Simulation summary

According to RPBE on rescaled rev-vdW-DF2 geometries, one Br atom replacing one Sc atom 2.6 Å under the Sc-terminated (010) face of ScSi (axes c < a < b, Br relaxes off the site) (remark: the same calculation in rev-vdW-DF2 missed its lab check on pure metals; run without spin, though it may be magnetic; reference state: run without spin, though it may be magnetic; reference state: metastable, as a structure with a displaced host atom lies lower) has an impurity segregation energy, E(this site) − E(same site type 4.8 Å deep) of 0.06 eV.
According to r²SCAN+rVV10 on rescaled rev-vdW-DF2 geometries, the Sb_Zr defect 4.3 Å beneath the Si-terminated (021) surface of ZrSi₂ (axes c < a < b) (remark: the same calculation in rev-vdW-DF2 missed its lab check on pure metals; reference state: metastable, as a structure with a displaced host atom lies lower) has an impurity segregation energy, E(this site) − E(same site type 4.6 Å deep) of 0.24 eV.
According to PBEsol on r²SCAN geometries, Ni substituting for Pt at the (111) coherent twin boundary in cubic Pt in Fm-3m (remark: not checked against measurements) has a ΔE_seg (site adjacent to the fault plane, nearest position, negative = segregation favored) of 0.037 eV and a minimum segregation energy among sites near the fault, negative if attractive of -0.015 eV.
According to r²SCAN+rVV10 on rescaled rev-vdW-DF2 geometries, one Mo atom replacing one Si atom 2.7 Å under the Si-terminated (011) face of IrSi (axes b < a < c) (remark: the same calculation in rev-vdW-DF2 missed its lab check on pure metals; a whole plane shifted sideways, so it may depend on the slab's size; reference state: a whole plane shifted sideways, so it may depend on the slab's size) has an impurity segregation energy, E(this site) − E(same site type 4.5 Å deep) of -0.15 eV.
At the DFT-r2SCAN level, gold on the aluminum sublattice at the γus configuration for (111) slip by 1/6[11-2] in cubic Al in Fm-3m (remark: not checked against measurements) shows a ΔE_seg (site adjacent to the fault plane, nearest position, negative = segregation favored) of -0.048 eV and a change in fault energy per 1% of sites, estimated for a dilute random solid solution of -1.3 mJ/m².
According to PBEsol on r²SCAN geometries, Ge substituting for Ru at the (10-11) coherent twin boundary in hexagonal Ru in P6₃/mmc (remark: not checked against measurements) has an E_seg at the tighter in-plane site of the fault, negative for binding of -0.658 eV.
According to HSE06 on r²SCAN geometries (VASP), Zr on In's site at the intrinsic stacking fault on (111) in InAs in F-43m (charge +1) (remark: not checked against measurements; uncertain by about 0.005 eV from the potential step across the fault) has a dopant segregation energy at the site closest to the fault plane, taken from the side of the polar fault with the lower dopant energy, negative values meaning segregation is favored of -0.087 eV.
At the PBEsol on r²SCAN geometries level, Bi on C's site at the coherent twin boundary on (111) in C in Fd-3m (charge +1) (remark: not checked against measurements) shows a ΔE_seg (site adjacent to the fault plane, nearest position, negative = segregation favored) of -0.550 eV.
According to DFT-r2SCAN, P_Rh at the (111) intrinsic stacking fault in cubic Rh in Fm-3m (remark: not checked against measurements; a lower structure may be missing) has a ΔE_seg (site adjacent to the fault plane, nearest position, negative = segregation favored) of -0.137 eV.
At the PBEsol on rescaled r²SCAN geometries (VASP) level, Sc_Si at the (111) intrinsic stacking fault in cubic C1 Si1 in F-43m (charge -1) (remark: not checked against measurements; uncertain by about 0.01 eV from the potential step across the fault) shows a dopant segregation energy at the site closest to the fault plane, taken from the side of the polar fault with the lower dopant energy, negative values meaning segregation is favored of -0.107 eV.
According to PBEsol on r²SCAN geometries, germanium on the molybdenum sublattice at the γus configuration for (110) slip by 1/2[1-11] in cubic Mo in Im-3m (remark: not checked against measurements) has a ΔE_seg (site adjacent to the fault plane, nearest position, negative = segregation favored) of -0.689 eV.
According to HSE06 on r²SCAN geometries, Ge substituting for B at the (111) coherent twin boundary in cubic B1 N1 in F-43m (a rotation twin, charge +1) (remark: not checked against measurements) has a dopant segregation energy at the site closest to the fault plane, taken from the side of the polar fault with the lower dopant energy, negative values meaning segregation is favored of -0.093 eV and a minimum segregation energy over sites near the planar fault, for the side of the polar fault on which the defect has the lower energy, negative if bound to the fault of -0.137 eV.
At the rev-vdW-DF2 level, substitutional Cu at a top-layer Ni site of the Ni-terminated δ-Ni₂Si(100) surface (axes b < a < c) (remark: this method missed its lab check on pure metals) shows an impurity segregation energy, E(this site) − E(same site type 4.4 Å deep) of -0.58 eV.
According to HSE06 on r²SCAN geometries, sulfur replacing nitrogen at the prismatic stacking fault on the (11-20) plane in hexagonal Ga1 N1 in P6₃mc (with a shift of 1/2[1-101], charge +1) (remark: not checked against measurements) has a ΔE_seg (site adjacent to the fault plane, nearest position, negative = segregation favored) of -0.316 eV.
At the PBEsol on r²SCAN geometries level, an interstitial boron atom at an extrinsic-type stacking fault lying in the (111) plane of cubic Cu in Fm-3m (remark: not checked against measurements) shows a segregation energy for the most stable site in the planar fault, with negative values meaning binding of -0.092 eV.
According to PBEsol on r²SCAN geometries, carbon replacing nitrogen at the prismatic stacking fault on the (11-20) plane in hexagonal Al1 N1 in P6₃mc (with a shift of 1/2[1-101], charge -1) (remark: not checked against measurements) has a ΔE_seg (site adjacent to the fault plane, nearest position, negative = segregation favored) of 0.056 eV and a minimum segregation energy among sites near the fault, negative if attractive of -0.004 eV.